Computed values

* HfS2 (hafnium disulfide), 2D sheet, +3% uniaxial strain in its plane, at right angles to a shortest lattice vector, other dimensions held: PBE conduction band minimum below the vacuum level 5.07 eV
* tetragonal ordered Cd0.5Zn0.5Te in #115, -0.5% uniaxial strain along [100]: MACE-MPA-0 (machine-learned potential) energy difference ΔE with respect to the unstrained lattice 0.114 meV/atom, uniaxial stress (tension positive) -0.219 GPa
* InGaAs2 in P3m1: PBE (remark: without LO-TO splitting) highest optical phonon frequency at Γ 233 cm-1
* tetragonal Cu2SiO4 in #141, +2.4% biaxial strain in the (001) plane: PBE ε_zz (z normal to the (001) plane) -7.524 %
* hcp iridium in #194: r2SCAN electronic density of states near the Fermi level (within about 0.2 eV) 1.090 states/eV per atom, Fermi-surface average of v_F 5.983 10⁵ m/s
* TaWS2Se2, sheet, +1.6% uniaxial strain in its plane, at right angles to a shortest lattice vector, other dimensions held: PBE+SOC (remark: doubtful) WF 5.52 eV
* trigonal Bi6TeSe5 in #156: PET-OMat-S+D3(BJ) (machine-learned potential) formation enthalpy -0.30 eV per atom
* 33R-silicon carbide in #160, -3% uniaxial strain along [1-100], other dimensions held: LDA ⟨d_NN⟩ 1.846 Å, shortest Si–neighbor distance in the first coordination shell 1.846 Å, maximum first-shell Si–neighbour separation r_max 1.878 Å
* monoclinic LiMnO2 (lithium manganese(III) oxide) in #13: revPBE net spin moment 0.00 μ_B/atom
* NbMoSe2Te2 in P2/m: rSCAN (remark: doubtful: it includes the strain energy of another functional's geometry) formation enthalpy -0.52 eV per atom
* ordered W0.5Mo0.5Te2, 2D sheet: PBE unit-cell edge length a 3.567 Å, b-axis length 6.180 Å, ⟨d_NN⟩ 2.744 Å, vertical distance between the top and bottom atoms 3.631 Å
* monoclinic TiMoN2 in #5: PBEsol formation enthalpy -1.14 eV per atom
* GaAs in P4/mmm: PBE incompressibility 54 GPa [measured: GaAs (phase not stated): bulk modulus 78.4 GPa (single crystal, 77.4 K, from single-crystal elastic constants)]
* cubic Mn2Lu2O7 in #227: PBEsol (remark: doubtful) directional harmonic mean hole mass ⟨1/m_h*⟩⁻¹ 1.793 m0
* monoclinic InYN2 in #6: MS2 calculated band gap 1.23 eV
* AlN in F-43m: HSE06 calculated band gap 4.57 eV [measured: band gap 5.34 eV (zinc blende, indirect)]